Within PBE+D3(BJ), monoclinic AgH4GaO4 in P2/m is found to have an effective mass of electrons of 0.36 m_e.